Simulation summary

We ran DD-PBE0 on HSE06 geometries on Hf on Al's site next to a vacancy of N in wurtzite AlN (P63mc) (charge -1, spin 1/2, about C1 symmetry, nucleus: Al with 4 N at 1.87 to 1.90 Å, 5.3 Å from the atom with the most spin) and found that its ²⁷Al quadrupolar coupling constant is -2.43 MHz and its integrated spin magnetization in the atom's Voronoi volume is 0.010 electrons.
When interstitial Ru in alpha-Al2O3 (R-3c) (charge -1, spin 1/2, about C1 symmetry, nucleus: Al with 6 O at 1.86 to 2.05 Å, 2.88 Å from the atom with the most spin) is calculated with DD-PBE0 on HSE06 geometries (remark: this charge is never the stable one), the ²⁷Al quadrupolar coupling constant is -7.13 MHz and the integrated spin magnetization in the atom's Voronoi volume is 0.015 electrons.
When an aluminum-on-lanthanum substitution paired with an oxygen vacancy in hexagonal lanthanum(III) oxide (charge -2, spin 1, on the O site with 4 La at a mean 2.39 Å, about C1 symmetry, nucleus: Al with 3 O at 1.83 to 1.86 Å, part of the defect, 3.91 Å from the atom with the most spin) is calculated with DD-PBE0 on HSE06 geometries (remark: the ground state is unsure; probably depends on the cell's size), the ²⁷Al quadrupolar coupling constant is 8.52 MHz and the integrated spin magnetization in the atom's Voronoi volume is 0.006 electrons.
When Al on Zr's site next to C on O's site in HfZrO4 (Pc) (polar orthorhombic phase, Hf and Zr in alternate (001) planes, charge 0, spin 1/2, on the O site with 1 Hf and 2 Zr at a mean 2.11 Å, about C1 symmetry, nucleus: Al with 3 O at 1.77 to 1.85 Å and 1 C at 1.94 Å, part of the defect, 1.94 Å from the atom with the most spin) is calculated with r2SCAN on HSE06 geometries, the ²⁷Al quadrupolar coupling constant is -18.4 MHz and the integrated spin magnetization in the atom's Voronoi volume is 0.009 electrons.
When an aluminum-on-gallium substitution paired with a beryllium-on-gallium substitution in gallium(III) nitride (charge 0, spin 1/2, about Cs symmetry, nucleus: Al with 4 N at 1.88 to 1.90 Å, part of the defect, 1.89 Å from the atom with the most spin) is calculated with hybrid DFT (HSE06), the ²⁷Al quadrupolar coupling constant is 4.50 MHz, the η_EFG is 0.14, the integrated spin magnetization in the atom's Voronoi volume is -0.001 electrons, the s-projected spin magnetization within the atom's PAW sphere is -0.003 electrons, the atomic p spin population ρ_p (PAW sphere) is -0.005 electrons and the integrated d spin density inside the atomic PAW sphere is 0.004 electrons.
When an aluminum-on-magnesium substitution paired with a magnesium vacancy in magnesia (charge +1, spin 1, about C2v symmetry, nucleus: Al with 6 O at 1.91 to 2.05 Å, part of the defect, 3.58 Å from the atom with the most spin) is calculated with r2SCAN on HSE06 geometries, the ²⁷Al quadrupolar coupling constant is -1.68 MHz and the integrated spin magnetization in the atom's Voronoi volume is -0.001 electrons.
When an aluminum-on-germanium substitution paired with a fluorine-on-oxygen substitution in alpha-quartz germanium oxide (P3₁21) (charge +1, spin 1/2, about C1 symmetry, nucleus: Al with 3 O at 1.68 to 1.82 Å and 1 F at 1.77 Å, part of the defect, 1.82 Å from the atom with the most spin) is calculated with r2SCAN on HSE06 geometries (remark: HSE06, which gave the structure, may spread the hole too far), the ²⁷Al quadrupolar coupling constant is -17.1 MHz and the integrated spin magnetization in the atom's Voronoi volume is -0.015 electrons.
We ran r2SCAN on HSE06 geometries on an aluminum-on-silicon substitution paired with a boron-on-carbon substitution in 3C-carborundum (F4̄3m) (3C polytype, charge -1, spin 1/2, about C3v symmetry, nucleus: Al with 3 C at 1.96 Å and 1 B at 2.13 Å, part of the defect, 2.13 Å from the atom with the most spin) and found that its ²⁷Al quadrupolar coupling constant is 10.5 MHz and its integrated spin magnetization in the atom's Voronoi volume is 0.145 electrons.